{"formula": "Al2O3 on Ga-terminated GaSb(001)", "case": "Ga atom (bonded to 1 H at 1.74 Å, 2 O at 1.88 to 1.97 Å and 1 Sb at 2.54 Å; 0.8 Å into the GaSb from the interface) in a stack", "xc": "HSE06 ΔSCF", "remark": "atoms' shifts narrowly missed their lab check; one small model of the interface", "Ga 2p core-level shift with respect to the mean binding energy in the GaSb interior [eV]": 0.23}
{"formula": "zincblende GaP", "sg": "F-43m, No. 216", "case": "P-site S complexed with a Ga-site vacancy (S_P–V_Ga), charge -2, atom: Ga with 1 S at 2.35 Å and 3 P at 2.36 Å, 2.3 Å from the defect", "xc": "r²SCAN ΔSCF", "remark": "such values missed their lab check, which had only other elements; one k-point can split like atoms by about 0.3 eV", "Ga 2p core-level binding energy shift from the defect-free crystal [eV]": -0.22, "Ga 2p BE shift due to initial-state effects, relative to the perfect lattice [eV]": -0.29, "screening contribution to the Ga 2p binding-energy shift with respect to the pristine crystal [eV]": 0.07}
{"formula": "amorphous indium-gallium oxide (1:2 In:Ga)", "case": "Ga atom (with a share of the trapped electrons; neighbours O at 1.84, 1.89 and 1.94 Å; nearest metal In at 2.55 Å; 1.39 Å from the defect) at an O vacancy (charge 0; the missing O was bonded to 2 In and 1 Ga; nearest metals Ga at 1.4 Å, In at 2.1 Å, In at 2.5 Å, Ga at 2.9 Å and Ga at 3.3 Å)", "xc": "HSE06 ΔSCF on r²SCAN geometries", "remark": "not checked against measurements; a learned potential made the glass", "ΔE_B(Ga 2p) with respect to the pristine-film Ga average [eV]": -0.51}
{"formula": "amorphous gallium-zinc oxide (1:2 Ga:Zn)", "case": "Ga atom (neighbours O at 1.80, 1.84, 1.85 and 1.85 Å; nearest metal Ga at 3.09 Å), quenched structure 7, no defects", "xc": "r²SCAN ΔSCF", "remark": "not checked against measurements; a learned potential made the glass", "ΔE_B(Ga 2p) with respect to the pristine-film Ga average [eV]": -0.08}
{"formula": "amorphous indium-gallium oxide (1:5 In:Ga)", "case": "metal atom (of those within 4 Å) whose 1s level changes most at an O vacancy (charge +2)", "xc": "HSE06 ΔSCF on r²SCAN geometries", "remark": "not checked against measurements; a learned potential made the glass; without the cell's charged background, about 0.2 eV higher per unit of positive charge; some sites include a lasting rearrangement of the glass", "mean Ga 2p core-level binding-energy shift over 32 Ga sites (relative to the Ga mean in the defect-free film) [eV]": 0.43, "lowest Ga 2p chemical shift from the mean gallium binding energy in the defect-free film (32 sites where the atom is gallium) [eV]": -0.81, "ΔBE(Ga 2p) relative to the Ga mean in the defect-free film (max of 32 Ga sites) [eV]": 1.15, "mean Ga 2p core-level binding-energy shift over the 28 sites bonded to 4 O (relative to the Ga mean in the defect-free film) [eV]": 0.51, "mean Ga 2p core-level binding-energy shift over the 4 sites bonded to 5 O (relative to the Ga mean in the defect-free film) [eV]": -0.11}
{"formula": "amorphous Ga-Zn oxide (Ga:Zn = 5:1)", "case": "Ga atom (with a share of the trapped electrons; neighbours O at 1.90, 1.91, 1.97 and 2.34 Å; nearest metal Ga at 2.65 Å; 1.53 Å from the defect) at an O vacancy (charge 0; the missing O was bonded to 3 Ga; nearest metals Ga at 1.5 Å, Ga at 1.6 Å, Ga at 2.2 Å, Ga at 3.1 Å and Zn at 3.5 Å)", "xc": "r²SCAN ΔSCF", "remark": "not checked against measurements; a learned potential made the glass", "ΔE_B(Ga 2p) with respect to the pristine-film Ga average [eV]": -0.30}
{"formula": "amorphous In-Ga-Zn oxide (In:Ga:Zn = 2:3:1)", "case": "Ga atom (neighbours O at 1.84, 1.85 and 1.85 Å; H at 1.61 Å; nearest metal Ga at 3.08 Å; 1.61 Å from the defect) at an O vacancy holding two H (charge 0; as two H on metals; the missing O was bonded to 1 In and 2 Ga; nearest metals Ga at 1.8 Å, In at 2.2 Å, Ga at 2.4 Å, Ga at 3.4 Å and Ga at 3.8 Å)", "xc": "HSE06 ΔSCF on r²SCAN geometries", "remark": "not checked against measurements; a learned potential made the glass", "ΔE_B(Ga 2p) with respect to the pristine-film Ga average [eV]": -0.22}
{"formula": "GaN(1-100) with an overlayer of SiO2", "case": "Ga atom (bonded to 3 N at 1.97 to 2.07 Å and 1 Ga at 2.65 Å; 1.9 Å from the defect's centre; 4.5 Å into the GaN from the interface) (the higher in binding energy of 2 such) at an N vacancy (charge -1; 3.4 Å into the GaN from the interface) in a stack", "xc": "r²SCAN ΔSCF on HSE06 geometries", "remark": "atoms' shifts narrowly missed their lab check; one small model of the interface", "Ga 2p core-level shift relative to the mean binding energy inside defect-free GaN [eV]": -0.88}
{"formula": "a-In–Ga–Zn–O with cation ratio In:Ga:Zn = 2:1:3", "case": "Ga atom (neighbours O at 1.82, 1.86 and 1.90 Å; H at 1.55 Å; nearest metal Zn at 3.04 Å; 1.55 Å from the defect) at an O vacancy with one H 2.2 Å away (charge -1; as H on metal; the missing O was bonded to 1 Ga and 2 Zn; the metals nearest to the vacant site are In at 1.6 Å, In at 1.8 Å, Ga at 2.5 Å, Zn at 2.6 Å and Zn at 3.2 Å)", "xc": "HSE06 ΔSCF on r²SCAN geometries", "remark": "not checked against measurements; a learned potential made the glass; the structure isn't a minimum in HSE06; metals trap two of the electrons, and in HSE06 such forms are almost never as stable as charge +1; includes a lasting rearrangement of the glass; without the cell's charged background, about 0.2 eV higher per unit of positive charge", "ΔE_B(Ga 2p) with respect to the pristine-film Ga average [eV]": -0.26}
{"formula": "amorphous In-Ga-Zn oxide (In:Ga:Zn = 2:1:1)", "case": "Ga atom (with a share of the trapped electrons; neighbours O at 1.93, 1.93, 2.00 and 2.27 Å; nearest metal Ga at 2.56 Å; 1.59 Å from the defect) at an O vacancy (charge 0; the missing O was bonded to 1 In, 2 Ga and 1 Zn; nearest metals Ga at 1.6 Å, Ga at 1.6 Å, In at 2.2 Å, Zn at 2.4 Å and In at 3.7 Å)", "xc": "LAK ΔSCF on r²SCAN geometries", "remark": "not checked against measurements; a learned potential made the glass", "ΔE_B(Ga 2p) with respect to the pristine-film Ga average [eV]": 0.14}
{"formula": "amorphous gallium-zinc oxide (1:5 Ga:Zn)", "case": "Ga atom (neighbours O at 1.87, 1.90, 1.91, 1.92 and 2.30 Å; nearest metal Zn at 2.75 Å), quenched structure 7, no defects", "xc": "LAK ΔSCF on r²SCAN geometries", "remark": "not checked against measurements; a learned potential made the glass", "ΔE_B(Ga 2p) with respect to the pristine-film Ga average [eV]": 0.21}
{"formula": "fully strained Al0.25Ga0.75N on (0001) GaN", "case": "Ga atom (bonded to 1 H at 1.84 Å and 4 N at 1.98 to 2.04 Å; bonded to the added H; 4.2 Å into the Al0.25Ga0.75N from the interface at the Ga face (0001) of GaN) at interstitial H (charge -1; 4.8 Å into the Al0.25Ga0.75N from the interface at the Ga face (0001) of GaN) in a stack", "xc": "r²SCAN ΔSCF on HSE06 geometries", "remark": "atoms' shifts narrowly missed their lab check; one small model of the interface; the alloy is an ordered stand-in; includes this model's interface dipole", "Ga 2p core-level shift relative to the mean binding energy inside defect-free GaN [eV]": -0.58}
{"formula": "amorphous InGaZnO4 with an amorphous HfO2 overlayer", "case": "Ga atom (bonded to 3 O at 1.83 to 1.94 Å and 1 In at 2.64 Å; 2.3 Å from the defect's centre; 6.8 Å into the amorphous InGaZnO4 from the other interface) at an O vacancy with added 2 H (charge +2; 5.1 Å into the amorphous InGaZnO4 from the interface) in a stack", "xc": "PBEsol ΔSCF on HSE06 geometries", "remark": "atoms' shifts narrowly missed their lab check; one small model of the interface; includes a wider rearrangement of the stack; the passivant doesn't stay bonded at the defect", "Ga 2p CLS vs. mean BE inside defect-free a-InGaZnO4 [eV]": 0.20, "initial-state component of the Ga 2p binding-energy shift, referenced to the average peak position inside the pristine a-InGaZnO4 [eV]": 0.78, "core-hole screening part of the gallium 2p XPS peak shift from the mean position inside the defect-free amorphous InGaZnO4 layer [eV]": -0.58}
{"formula": "amorphous In-Ga-Zn oxide (In:Ga:Zn = 1:3:6)", "case": "Ga atom (neighbours O at 1.83, 1.83, 1.85 and 1.93 Å; nearest metal Ga at 3.01 Å; 2.48 Å from the defect) at interstitial H (charge +1; as a hydroxyl; nearest metals Ga at 2.4 Å, Ga at 2.5 Å, Zn at 2.8 Å, In at 3.4 Å and Zn at 3.5 Å)", "xc": "LAK ΔSCF on r²SCAN geometries", "remark": "not checked against measurements; a learned potential made the glass; without the cell's charged background, about 0.2 eV higher per unit of positive charge", "ΔE_B(Ga 2p) with respect to the pristine-film Ga average [eV]": 0.43}
{"formula": "low-density a-InGaZnO4 (ρ = 5.24 g/cm³)", "case": "Ga atom (neighbours O at 1.84, 1.86 and 1.89 Å; H at 1.53 Å; nearest metal Zn at 2.85 Å; 1.53 Å from the defect) at an O vacancy with one H 3.9 Å away (charge -1; as H on metal; the missing O was bonded to 2 In and 1 Ga; the metals nearest to the vacant site are In at 1.6 Å, In at 2.0 Å, In at 2.9 Å, In at 3.5 Å and Ga at 3.5 Å)", "xc": "HSE06 ΔSCF on r²SCAN geometries", "remark": "not checked against measurements; a learned potential made the glass; metals trap two of the electrons, and in HSE06 such forms are almost never as stable as charge +1; without the cell's charged background, about 0.2 eV higher per unit of positive charge", "ΔE_B(Ga 2p) with respect to the pristine-film Ga average [eV]": 0.29}
{"formula": "a-In–Ga–Zn–O with cation ratio In:Ga:Zn = 3:2:1", "case": "Ga atom (with a share of the trapped electrons; neighbours O at 1.83, 1.88 and 1.95 Å; nearest metal In at 2.63 Å; 2.48 Å from the defect) at an O vacancy (charge 0; the missing O was bonded to 1 In, 1 Ga and 1 Zn; nearest metals Zn at 2.1 Å, In at 2.3 Å, Ga at 2.5 Å, Ga at 2.6 Å and Zn at 3.2 Å)", "xc": "HSE06 ΔSCF on r²SCAN geometries", "remark": "not checked against measurements; a learned potential made the glass", "ΔE_B(Ga 2p) with respect to the pristine-film Ga average [eV]": -0.25}
{"formula": "β-Ga2O3", "sg": "C2/m, No. 12", "case": "Ga-site Ir (Ir_Ga), charge 0, on the Ga site with 6 O at 1.94 to 2.07 Å, atom: Ga with 6 O at 1.93 to 2.06 Å, 3.1 Å from the defect", "xc": "HSE06 ΔSCF on r²SCAN geometries", "remark": "such values missed their lab check, which had only other elements", "Ga 2p binding energy shift with respect to the corresponding site in the pristine bulk [eV]": -0.13, "Ga 2p core-level binding energy shift relative to the average over Ga sites in the perfect crystal [eV]": -0.17}
{"formula": "amorphous In3GaZn2O8 with an amorphous HfO2 overlayer", "case": "Ga atom (bonded to 3 O at 1.83 to 1.88 Å and 1 N at 1.87 Å; bonded to the added N; 1.0 Å into the amorphous In3GaZn2O8 from the interface) at N on O's site with added H (charge 0; 0.9 Å into the amorphous In3GaZn2O8 from the interface) in a stack", "xc": "r²SCAN ΔSCF on HSE06 geometries", "remark": "atoms' shifts narrowly missed their lab check; one small model of the interface", "Ga 2p chemical shift relative to the same atom in the absence of the defect [eV]": -0.11}
{"formula": "a-Al2O3/β-Ga2O3(-201)", "case": "Ga atom (bonded to 3 O at 1.88 to 2.08 Å and 1 Ga at 2.61 Å; 1.5 Å from the defect's centre; 0.7 Å into the β-Ga2O3 from the interface) at an O vacancy (charge 0; 0.8 Å into the β-Ga2O3 from the interface) in a stack", "xc": "HSE06 ΔSCF", "remark": "atoms' shifts narrowly missed their lab check; one small model of the interface; the glass has partly ordered", "Ga 2p core-level shift relative to the mean line in defect-free β-Ga2O3 [eV]": -0.64}
{"formula": "amorphous gallium-zinc oxide (2:1 Ga:Zn)", "case": "Ga atom (with a share of the trapped electrons; neighbours O at 1.91, 1.96 and 1.99 Å; nearest metal Zn at 2.46 Å; 1.59 Å from the defect) at an O vacancy (charge 0; the missing O was bonded to 2 Ga and 1 Zn; nearest metals Ga at 1.6 Å, Zn at 1.8 Å, Ga at 2.3 Å, Ga at 2.5 Å and Zn at 3.4 Å)", "xc": "r²SCAN ΔSCF", "remark": "not checked against measurements; a learned potential made the glass", "ΔE_B(Ga 2p) with respect to the pristine-film Ga average [eV]": -0.66}